Relaxed structures from a DFT study of W on Mo's site in a stack of amorphous Al2O3 between Mo(110) electrodes with 6.2 more O per nm²

They can include metastable forms and reference structures, such as a clean host or a free molecule. Learned potentials proposed many of the starting structures, and made any amorphous part.

A periodic cell (Al66Mo79O113W), relaxed in r2SCAN:
259
Lattice="10.3305 0 0 -0.961 10.8722 0 -0.2995 -0.2662 28.168" pbc="T T T"
Mo 1.636 2.434 0.016
Mo 9.398 2.957 0.028
Mo 6.526 3.814 0.023
Mo 8.818 5.81 0.037
Mo 0.993 7.79 -0.001
Mo 6.908 1.106 0.119
Mo 4.276 1.661 0.113
Mo 1.079 5.26 0.109
Mo 3.445 9.918 0.067
Mo 0.845 10.594 0.103
Mo 3.598 7.229 0.191
Mo -0.43 9.551 2.135
Mo 7.29 10.158 2.139
Mo 2.965 0.701 2.224
Mo 7.965 2.003 2.223
Mo 2.701 3.423 2.183
Mo 7.714 4.77 2.196
Mo 2.451 6.127 2.226
Mo -0.201 6.867 2.233
Mo 7.475 7.506 2.179
Mo 4.862 8.155 2.204
Mo 0.314 1.381 2.257
Mo 5.341 2.707 2.264
Mo 0.027 4.064 2.257
Mo 5.091 5.429 2.255
Mo 2.176 8.862 2.28
Mo 4.644 10.81 2.258
Mo 9.426 0.355 4.426
Mo 6.313 6.473 4.42
Mo 1.019 7.844 4.421
Mo 8.691 8.533 4.44
Mo 6.828 1.024 4.479
Mo 4.163 1.7 4.47
Mo 1.509 2.392 4.46
Mo 9.189 3.095 4.465
Mo 6.562 3.725 4.469
Mo 3.913 4.428 4.451
Mo 1.255 5.135 4.461
Mo 8.936 5.798 4.47
Mo 3.663 7.158 4.462
Mo 6.067 9.198 4.467
Mo 3.446 9.865 4.471
Mo 0.777 10.544 4.46
Mo 5.081 5.41 6.638
Mo 7.499 7.53 6.628
Mo -0.42 9.553 6.616
Mo 2.985 0.663 6.723
Mo 0.302 1.378 6.681
Mo 8.003 2.009 6.735
Mo 5.394 2.679 6.689
Mo 2.704 3.385 6.657
Mo 0.042 4.082 6.715
Mo 7.725 4.773 6.679
Mo 2.453 6.104 6.663
Mo -0.21 6.821 6.709
Mo 4.883 8.115 6.711
Mo 2.238 8.819 6.714
Mo 7.265 10.215 6.762
Mo 4.683 10.804 6.801
Mo 8.844 5.923 8.766
Mo 6.17 6.214 8.798
Mo 1.002 7.939 8.804
Mo 9.666 0.414 8.889
Mo 4.212 1.63 8.864
Mo 1.58 2.342 8.9
Mo 9.219 3.271 8.912
Mo 6.645 3.598 8.921
Mo 3.958 4.259 8.856
Mo 1.351 5.099 8.859
Mo 8.831 8.667 8.883
Mo 0.909 10.514 8.892
Mo 6.083 8.831 8.954
Mo 3.557 9.692 8.972
Mo 3.593 7.1 9.065
W 6.859 1.046 9.153
O -0.297 4.956 10.131
O 7.477 7.445 10.053
O 2.641 1.111 10.219
O 1.741 6.65 10.241
O 6.997 10.391 10.188
O 5.048 0.362 10.272
O -0.04 2.139 10.287
O 2.325 3.835 10.252
O 4.593 5.702 10.258
O 4.546 8.492 10.532
O 6.53 4.235 10.96
Al 0.225 6.545 11.363
O 7.248 1.502 11.5
Al 3.712 0.376 11.605
Al 2.737 3.25 11.834
Al 5.28 5.165 11.843
Al 7.585 7.266 11.823
Al 8.132 0.02 11.923
Al -0.082 2.179 12.062
Al 7.304 3.124 12.068
O 8.912 6.209 12.13
O 0.432 8.212 12.102
O 4.001 2.066 12.173
O 9.857 0.461 12.266
O 5.913 6.8 12.311
O 8.006 8.933 12.314
Al 4.605 8.158 12.398
O 1.287 10.476 12.374
O 9 3.372 12.538
Al -0.409 9.804 12.472
O 3.665 4.609 12.634
O 3.687 9.929 12.626
O 0.879 5.509 12.691
O 3.062 7.321 12.719
Al 1.997 8.835 12.817
O 1.405 2.74 12.894
O 6.063 3.831 13.317
Al 9.563 4.915 13.358
Al 2.472 5.788 13.387
O 6.566 10.55 13.61
Al 4.684 2.662 13.685
Al 7.761 9.323 14.071
Al 4.766 10.453 14.094
O 5.054 8.586 14.158
O 5.609 1.358 14.314
O -0.825 9.624 14.281
O 8.144 5.365 14.405
O 1.73 8.643 14.537
Al 1.726 3.221 14.76
O 0.065 4.087 14.801
O 3.372 2.49 14.876
Al 6.766 4.336 14.922
O 2.246 5.093 15.015
O 7.409 7.943 15.049
O 7.983 3.057 15.431
O -0.191 6.955 15.421
Al 0.161 8.728 15.475
Al 8.402 6.593 15.594
O 3.686 10.483 15.584
O 5.891 5.854 15.652
Al 5.619 7.713 15.651
Al 2.832 9.021 15.866
Al 4.679 1.475 15.975
O 5.554 3.387 16.092
Al 0.803 5.59 16.103
O 0.956 2.321 16.218
Al 9.6 3.178 16.249
O 3.898 7.711 16.344
O 1.37 9.297 16.802
Al 7.107 2.637 16.919
O 6.337 9.119 17.003
O 9.215 9.132 16.994
O 6.167 1.129 17.088
O -0.441 4.724 17.151
Al 5.572 4.96 17.231
O 8.099 6.661 17.318
O 1.712 6.414 17.433
O 3.479 1.38 17.47
O 8.765 2.135 17.588
Al 1.744 1.721 17.664
Al 7.786 8.358 17.682
O 7.119 4.241 17.801
Al 3.564 6.703 17.77
O 3.858 4.824 17.908
Al 5.699 10.504 17.904
Al 0.21 9.584 18.02
O 5.425 6.643 18.109
Al 8.679 5.253 18.491
O 1.155 0.339 18.619
O 4.192 9.916 18.589
Al 4.169 0.497 18.848
O 1.679 2.989 18.927
Al 1.126 6.835 19.069
Al 2.967 4.169 19.248
O 7.565 0.329 19.297
Al 8.483 1.949 19.322
O 2.956 7.587 19.269
O 0.326 8.575 19.439
O -0.529 6.388 19.487
O 7.573 8.211 19.481
Al 6.269 6.867 19.626
O 9.263 3.797 19.703
O 7.456 5.657 19.905
O 2.182 10.352 19.895
O 5.114 1.355 19.98
O 2.042 5.488 20.03
Al 0.441 3.057 20.192
Al 3.391 9.1 20.155
O -0.359 1.433 20.325
O 7.162 2.743 20.282
Al 9.173 7.893 20.386
Al 1.503 -0.157 20.456
O 3.803 3.514 20.653
Al 6.485 0.394 20.795
O 4.923 6.638 20.751
Al 7.742 4.301 20.938
Al 5.458 2.803 21.041
Al 3.153 6.547 20.971
O 4.759 9.645 21.161
O -0.852 9.805 21.278
O 2.603 8.096 21.679
Al 9.506 0.482 21.837
O 1.985 0.796 21.821
O 1.106 3.537 21.796
O 6.11 4.386 21.866
O 6.926 10.564 21.929
O 6.045 1.529 22.21
Al 2.893 3.788 22.213
O 9.066 7.528 22.18
O 8.874 4.706 22.282
O 3.443 5.48 22.414
Al 5.315 5.911 22.425
O 8.923 2.108 22.454
Al 5.876 9.194 22.465
O 6.263 7.485 22.676
Al -0.358 3.46 22.831
Al -0.996 9.144 23.133
Al 2.993 0.872 23.21
Al 7.384 1.931 23.231
O 3.665 2.565 23.22
Al 8.921 6.134 23.285
Al 2.207 8.528 23.342
O -0.124 0.114 23.481
O 2.834 10.162 23.664
O 0.508 8.555 23.87
O 5.35 9.221 24.173
O 7.115 3.303 24.305
O 0.033 5.774 24.281
O 5.15 5.894 24.322
O 7.922 8.979 24.328
O 0.147 3.012 24.414
O 7.607 6.133 24.439
O 7.391 0.844 24.611
O 2.513 7.289 24.599
Al 6.599 7.681 24.556
Al 0.479 1.247 24.747
O 2.209 1.296 24.762
O 2.566 4.312 24.863
Al 3.495 5.851 25.045
Al 4.125 10.258 24.955
Al 6.457 4.794 25.054
Al 3.542 2.659 25.162
Al 0.693 7.253 25.208
Al 7.527 10.495 25.246
O 4.85 1.126 25.292
Al 0.826 4.444 25.357
Al 6.305 2.141 25.483
O 5.125 3.562 25.709
O 9.906 0.417 25.997
O 6.586 7.734 26.45
O 1.193 5.963 26.455
O -0.365 8.075 26.46
O 4.13 9.432 26.501
O 7.027 4.984 26.81
O 4.064 5.879 26.76
O 7.3 2.306 26.945
O 0.354 3.475 26.857
O 6.76 10.405 26.91
O 2.981 2.633 26.96
Mo 8.384 7.919 27.885
Mo 5.882 6.359 27.968
Mo 5.681 8.925 27.979
Mo 9.379 0.255 28.08
Mo 3.817 4.236 28.163

A periodic cell (Al66Mo79O113W), relaxed in r2SCAN:
259
Lattice="10.3305 0 0 -0.961 10.8722 0 -0.2995 -0.2662 28.168" pbc="T T T"
Mo 1.596 2.436 0.011
Mo 9.357 2.957 0.027
Mo 6.474 3.81 0.009
Mo 8.781 5.807 0.046
Mo 6.865 1.106 0.113
Mo 4.229 1.654 0.107
Mo 1.029 5.261 0.105
Mo 3.4 9.922 0.057
Mo 0.799 10.59 0.095
Mo 3.551 7.225 0.185
Mo -0.485 9.547 2.13
Mo 7.233 10.157 2.136
Mo 2.912 0.697 2.218
Mo 7.912 2.007 2.216
Mo 2.647 3.42 2.171
Mo 7.66 4.778 2.203
Mo 2.396 6.128 2.219
Mo -0.258 6.866 2.23
Mo 7.418 7.508 2.179
Mo 4.807 8.153 2.2
Mo 0.261 1.378 2.252
Mo 5.287 2.711 2.254
Mo -0.031 4.062 2.252
Mo 5.035 5.427 2.25
Mo 2.121 8.859 2.278
Mo 4.59 10.807 2.252
Mo 9.361 0.356 4.418
Mo 3.861 4.425 4.447
Mo 1.196 5.132 4.448
Mo 6.247 6.486 4.435
Mo 0.952 7.844 4.419
Mo 8.623 8.535 4.437
Mo 6.764 1.025 4.477
Mo 4.103 1.692 4.463
Mo 1.453 2.391 4.452
Mo 9.13 3.088 4.461
Mo 6.494 3.725 4.459
Mo 8.873 5.801 4.47
Mo 3.608 7.156 4.463
Mo 6.011 9.208 4.474
Mo 3.395 9.857 4.472
Mo 0.707 10.543 4.459
Mo 2.633 3.378 6.635
Mo 5.03 5.416 6.638
Mo 2.388 6.077 6.648
Mo -0.498 9.557 6.617
Mo 2.904 0.659 6.699
Mo 0.217 1.357 6.702
Mo 7.922 2.014 6.715
Mo 5.324 2.679 6.694
Mo -0.018 4.055 6.695
Mo 7.668 4.786 6.668
Mo -0.27 6.801 6.689
Mo 7.408 7.553 6.666
Mo 2.161 8.798 6.696
Mo 4.825 8.118 6.769
Mo 7.177 10.221 6.771
Mo 4.602 10.806 6.788
Mo 4.119 1.634 8.842
Mo 8.806 5.91 8.772
Mo 6.123 6.274 8.789
Mo 0.913 7.897 8.767
Mo 9.499 0.416 8.887
Mo 1.552 2.348 8.877
Mo 9.132 3.208 8.875
Mo 6.551 3.672 8.868
Mo 3.868 4.285 8.862
Mo 1.259 5.064 8.85
Mo 8.725 8.638 8.857
Mo 3.426 9.695 8.894
Mo 0.833 10.476 8.88
Mo 3.517 7.03 8.97
W 6.791 1.001 9.187
Mo 6.176 9.242 9.222
O -0.417 4.792 10.04
O 7.584 7.283 10.061
O 4.955 0.379 10.233
O 2.559 1.085 10.2
O -0.1 2.077 10.227
O 4.562 5.712 10.239
O 1.613 6.627 10.227
O 2.269 3.842 10.263
O 4.201 8.405 10.302
O 6.449 4.103 10.935
O 6.113 9.392 11.348
O 7.281 1.344 11.384
Al 0.3 6.63 11.499
Al 3.689 0.404 11.617
Al 5.296 5.17 11.817
Al 2.702 3.293 11.853
Al 7.642 7.293 11.858
Al -0.107 2.097 12.02
Al 7.28 2.999 12.016
Al 7.107 10.702 12.018
O 3.983 2.102 12.132
O 8.987 6.186 12.11
O 9.829 0.38 12.207
O 0.545 8.237 12.183
Al 4.787 8.32 12.224
O 5.968 6.771 12.259
O 1.307 10.499 12.407
O 8.972 3.3 12.496
O 8.257 8.842 12.502
O 3.693 4.615 12.636
Al -0.368 9.782 12.561
O 3.705 9.979 12.62
O 0.955 5.486 12.699
O 3.191 7.367 12.692
O 1.372 2.702 12.863
Al 2.127 8.871 12.856
O 6.1 3.788 13.297
Al 9.584 4.856 13.321
Al 2.558 5.851 13.393
Al 4.686 2.668 13.654
O 6.696 10.599 13.792
O 5.128 8.613 14.118
Al 4.841 10.449 14.112
Al 7.88 9.353 14.202
O 5.621 1.359 14.269
O 8.182 5.356 14.379
O -0.714 9.712 14.399
O 1.813 8.627 14.568
Al 1.737 3.215 14.742
O 3.385 2.494 14.849
O 0.084 4.057 14.768
Al 6.799 4.32 14.889
O 2.274 5.101 15.006
O 7.472 7.931 15.099
O 8.013 3.057 15.428
O -0.141 6.954 15.421
Al 0.248 8.716 15.51
O 5.923 5.838 15.626
Al 8.458 6.562 15.593
Al 5.66 7.702 15.582
O 3.747 10.492 15.594
Al 2.904 9.03 15.891
Al 4.719 1.489 15.958
O 5.58 3.375 16.08
Al 0.854 5.596 16.099
O 0.987 2.322 16.216
Al 9.632 3.172 16.236
O 3.962 7.705 16.333
O 1.442 9.287 16.841
Al 7.139 2.639 16.914
O 6.389 9.136 17.004
O 9.274 9.094 17.025
O 6.2 1.135 17.087
O -0.401 4.724 17.13
Al 5.606 4.955 17.212
O 8.134 6.635 17.317
O 1.755 6.422 17.433
O 3.509 1.384 17.455
O 8.798 2.138 17.585
Al 1.773 1.717 17.66
Al 7.816 8.337 17.667
O 7.144 4.233 17.802
Al 3.612 6.702 17.761
O 3.89 4.82 17.897
Al 5.742 10.508 17.895
Al 0.256 9.584 18.034
O 5.462 6.628 18.108
Al 8.716 5.253 18.483
O 1.185 0.34 18.627
O 4.233 9.916 18.581
Al 4.208 0.501 18.827
O 1.708 2.99 18.921
Al 1.171 6.844 19.069
Al 2.994 4.17 19.236
O 7.591 0.333 19.301
Al 8.505 1.948 19.315
O 2.995 7.588 19.265
O -0.491 6.414 19.466
O 7.599 8.207 19.473
O 0.371 8.611 19.487
Al 6.301 6.863 19.621
O 9.297 3.813 19.698
O 7.498 5.663 19.907
O 2.229 10.361 19.885
O 5.147 1.364 19.961
O 2.074 5.489 20.027
Al 3.429 9.105 20.138
Al 0.466 3.049 20.18
O -0.354 1.442 20.324
O 7.194 2.749 20.28
Al 9.19 7.897 20.386
Al 0.579 10.652 20.455
O 3.827 3.514 20.647
Al 6.505 0.397 20.79
O 4.953 6.639 20.751
Al 7.774 4.304 20.931
Al 5.487 2.81 21.02
Al 3.182 6.55 20.968
O 4.777 9.65 21.164
O -0.855 9.799 21.286
O 2.62 8.093 21.677
Al 9.521 0.484 21.829
O 1.993 0.753 21.82
O 1.128 3.526 21.788
O 6.135 4.39 21.859
O 6.936 10.571 21.938
O 6.053 1.539 22.202
Al 2.912 3.785 22.198
O 9.068 7.523 22.183
O 8.894 4.703 22.287
O 3.462 5.476 22.412
Al 5.333 5.909 22.422
O 8.934 2.108 22.458
Al 5.885 9.204 22.473
O 6.261 7.492 22.693
Al -0.336 3.454 22.82
Al -0.998 9.145 23.13
Al 2.989 0.862 23.212
Al 7.39 1.942 23.224
O 3.654 2.561 23.228
Al 8.923 6.131 23.288
Al 2.206 8.522 23.335
O -0.125 0.114 23.483
O 2.834 10.155 23.667
O 0.507 8.557 23.87
O 5.363 9.239 24.187
O 7.096 3.308 24.305
O 0.031 5.78 24.291
O 5.15 5.885 24.325
O 7.924 8.978 24.332
O 0.153 3.012 24.411
O 7.609 6.131 24.446
O 7.391 0.859 24.607
O 2.506 7.286 24.599
Al 6.604 7.684 24.56
Al 0.47 1.243 24.748
O 2.201 1.286 24.765
O 2.558 4.316 24.875
Al 3.492 5.85 25.033
Al 4.115 10.253 24.958
Al 6.451 4.797 25.058
Al 3.524 2.656 25.163
Al 0.684 7.261 25.209
Al 7.508 10.494 25.239
O 4.841 1.121 25.297
Al 0.816 4.448 25.357
Al 6.293 2.139 25.473
O 5.111 3.558 25.731
O 9.888 0.413 26
O 1.174 5.974 26.47
O 6.569 7.736 26.455
O -0.394 8.08 26.456
O 4.095 9.418 26.501
O 7 4.99 26.818
O 4.041 5.887 26.758
O 7.269 2.307 26.947
O 0.317 3.482 26.852
O 6.724 10.408 26.901
O 2.944 2.632 26.957
Mo 8.353 7.93 27.885
Mo 5.848 6.365 27.97
Mo 5.646 8.926 27.977
Mo 9.335 0.261 28.073
Mo 3.777 4.242 28.15
Mo 0.65 7.525 28.165

A periodic cell (Al66Mo79O113W), relaxed in r2SCAN:
259
Lattice="10.3305 0 0 -0.961 10.8722 0 -0.2995 -0.2662 28.168" pbc="T T T"
Mo 1.654 2.436 0.003
Mo 9.42 2.955 0.021
Mo 6.548 3.813 0.014
Mo 8.846 5.801 0.014
Mo 3.47 9.912 0.049
Mo 6.94 1.105 0.107
Mo 4.295 1.667 0.093
Mo 1.111 5.27 0.102
Mo 0.874 10.602 0.089
Mo 3.627 7.237 0.179
Mo -0.404 9.553 2.118
Mo 7.32 10.157 2.118
Mo 2.994 0.705 2.2
Mo 0.347 1.385 2.248
Mo 7.998 2.002 2.209
Mo 5.37 2.713 2.246
Mo 2.733 3.426 2.165
Mo 0.056 4.064 2.244
Mo 7.749 4.775 2.175
Mo 5.121 5.429 2.237
Mo 2.482 6.126 2.213
Mo -0.168 6.865 2.218
Mo 7.506 7.504 2.151
Mo 4.891 8.154 2.186
Mo 4.671 10.814 2.237
Mo 2.207 8.864 2.268
Mo 9.465 0.364 4.413
Mo 1.547 2.399 4.449
Mo 9.225 3.106 4.448
Mo 3.941 4.431 4.44
Mo 8.965 5.804 4.445
Mo 6.347 6.471 4.387
Mo 3.698 7.159 4.448
Mo 1.05 7.844 4.403
Mo 8.73 8.533 4.412
Mo 6.11 9.194 4.432
Mo 0.815 10.549 4.45
Mo 6.86 1.028 4.452
Mo 4.19 1.704 4.455
Mo 6.592 3.722 4.46
Mo 1.293 5.134 4.452
Mo 3.477 9.873 4.452
Mo 7.744 4.795 6.647
Mo 5.109 5.416 6.635
Mo 7.526 7.549 6.619
Mo -0.388 9.575 6.59
Mo 3.009 0.686 6.716
Mo 0.351 1.397 6.675
Mo 8.032 2.006 6.729
Mo 5.405 2.691 6.662
Mo 2.735 3.39 6.685
Mo 0.081 4.09 6.691
Mo 2.492 6.111 6.654
Mo -0.185 6.84 6.682
Mo 4.925 8.107 6.665
Mo 2.278 8.834 6.702
Mo 7.323 10.209 6.693
Mo 5.69 -0.064 6.755
Mo 4.283 1.632 8.821
Mo 9.208 3.371 8.847
Mo 1.362 5.122 8.846
Mo 8.851 5.944 8.752
Mo 6.182 6.208 8.769
Mo 0.979 7.936 8.765
Mo 9.748 0.413 8.871
W 6.913 1.005 8.947
Mo 6.662 3.611 8.936
Mo 3.971 4.237 8.874
Mo 8.808 8.679 8.857
Mo 3.595 9.693 8.877
Mo 0.891 10.529 8.863
Mo 1.567 2.351 9.036
Mo 6.036 8.926 8.959
Mo 3.612 7.125 9.052
O 7.462 7.462 10.029
O 3.545 0.055 10.116
O -0.268 5.001 10.126
O 7.066 10.458 10.113
O -0.271 2.14 10.173
O 2.359 3.966 10.244
O 4.622 5.713 10.231
O 1.736 6.677 10.198
O 4.56 8.535 10.536
O 6.569 4.239 10.945
O 1.873 1.632 11.085
O 7.148 1.522 11.437
Al 0.225 6.514 11.371
Al 3.262 0.481 11.817
Al 2.682 3.147 11.808
Al 5.281 5.133 11.841
Al 7.572 7.22 11.805
Al 8.101 0.114 11.871
Al 0.179 2.069 11.962
Al 7.379 3.117 12.049
O 0.422 8.209 12.03
O 8.903 6.165 12.097
O 9.838 0.421 12.212
O 4.064 2.042 12.157
O 5.893 6.785 12.294
O 8.014 8.869 12.31
Al 4.569 8.149 12.383
O 9.098 3.291 12.494
Al -0.53 9.717 12.534
O 3.678 4.565 12.616
O 3.544 9.949 12.613
O 0.875 5.523 12.705
O 3.04 7.299 12.71
O 1.11 10.423 12.673
Al 1.952 8.803 12.873
O 1.415 2.881 13.072
O 6.092 3.822 13.291
Al 9.583 4.844 13.352
Al 2.486 5.741 13.381
O 6.495 10.527 13.501
Al 4.697 2.673 13.671
Al 7.655 9.292 14.038
Al 4.682 10.464 14.034
O 5.014 8.597 14.128
O 5.61 1.359 14.322
O -0.936 9.571 14.324
O 8.131 5.351 14.367
O 1.674 8.541 14.577
Al 1.75 3.263 14.816
O 3.396 2.49 14.894
O 0.059 4.163 14.882
Al 6.763 4.325 14.906
O 2.263 5.113 15.037
O 7.341 7.921 15.038
O 7.988 3.066 15.445
O -0.255 6.951 15.454
Al 0.097 8.709 15.504
O 3.622 10.479 15.548
O 5.877 5.85 15.644
Al 8.344 6.574 15.577
Al 5.575 7.708 15.63
Al 2.782 9.013 15.869
Al 4.655 1.468 15.958
O 5.559 3.396 16.083
Al 0.763 5.591 16.097
O 0.953 2.343 16.248
Al 9.596 3.196 16.28
O 3.876 7.72 16.342
O 1.327 9.32 16.806
Al 7.091 2.638 16.918
O 6.313 9.12 16.994
O 9.178 9.121 17.025
O 6.144 1.127 17.081
O -0.451 4.727 17.207
Al 5.558 4.953 17.222
O 8.052 6.648 17.313
O 1.688 6.428 17.431
O 3.466 1.38 17.475
O 8.748 2.136 17.6
Al 1.734 1.718 17.682
Al 7.745 8.342 17.681
O 7.092 4.229 17.828
Al 3.541 6.697 17.757
O 3.836 4.82 17.9
Al 5.688 10.506 17.892
Al 0.172 9.598 18.027
O 5.399 6.636 18.109
Al 8.66 5.262 18.497
O 1.142 0.342 18.646
O 4.184 9.916 18.58
Al 4.166 0.501 18.842
O 1.667 2.988 18.942
Al 1.116 6.844 19.068
Al 2.949 4.172 19.245
O 7.546 0.326 19.294
Al 8.46 1.943 19.326
O 2.938 7.587 19.265
O -0.548 6.432 19.474
O 7.541 8.212 19.484
O 0.315 8.631 19.483
Al 6.249 6.86 19.621
O 9.247 3.817 19.727
O 7.446 5.665 19.92
O 2.199 10.359 19.905
O 5.107 1.364 19.976
O 2.023 5.491 20.035
Al 3.398 9.099 20.135
Al 0.42 3.051 20.191
O 9.931 1.443 20.331
O 7.158 2.732 20.308
Al 9.143 7.907 20.392
Al 0.548 10.63 20.458
O 3.794 3.524 20.65
Al 6.471 0.399 20.791
O 4.905 6.64 20.751
Al 7.74 4.299 20.939
Al 5.446 2.806 21.041
Al 3.136 6.55 20.971
O 4.759 9.641 21.149
O -0.894 9.797 21.298
O 2.597 8.101 21.678
Al 9.497 0.485 21.837
O 1.947 0.732 21.834
O 1.097 3.523 21.797
O 6.1 4.385 21.869
O 6.908 10.58 21.938
O 6.014 1.524 22.217
Al 2.881 3.793 22.202
O 9.068 7.523 22.186
O 8.866 4.702 22.294
O 3.432 5.483 22.42
Al 5.309 5.913 22.413
Al 5.874 9.188 22.447
O 8.917 2.101 22.478
O 6.272 7.48 22.661
Al -0.366 3.455 22.83
Al -1.002 9.14 23.132
Al 2.982 0.863 23.198
Al 7.367 1.914 23.224
O 3.645 2.561 23.207
Al 8.921 6.132 23.285
Al 2.213 8.54 23.337
O -0.16 0.111 23.504
O 2.846 10.171 23.662
O 0.512 8.568 23.869
O 5.346 9.204 24.156
O 7.105 3.293 24.299
O 0.035 5.782 24.284
O 5.155 5.899 24.314
O 7.924 8.969 24.332
O 0.151 3.02 24.415
O 7.609 6.131 24.44
Al 6.596 7.679 24.541
O 7.367 0.828 24.613
O 2.517 7.298 24.595
Al 0.48 1.256 24.738
O 2.207 1.292 24.757
O 2.572 4.315 24.861
Al 4.149 10.275 24.935
Al 6.46 4.794 25.04
Al 3.498 5.856 25.027
Al 3.541 2.657 25.146
Al 0.701 7.261 25.197
Al 7.551 10.504 25.22
O 4.843 1.138 25.296
Al 0.832 4.451 25.349
Al 6.303 2.145 25.484
O 5.125 3.572 25.715
O 9.913 0.436 26
O 1.207 5.971 26.448
O 6.595 7.732 26.444
O -0.351 8.078 26.459
O 4.161 9.46 26.489
O 4.076 5.888 26.745
O 7.047 4.982 26.798
O 7.319 2.308 26.934
O 2.989 2.636 26.948
O 0.367 3.484 26.854
O 6.792 10.402 26.9
Mo 8.4 7.925 27.878
Mo 5.906 6.36 27.953
Mo 5.704 8.932 27.966
Mo 9.401 0.252 28.067
Mo 3.852 4.234 28.127
Mo 0.716 7.524 28.157
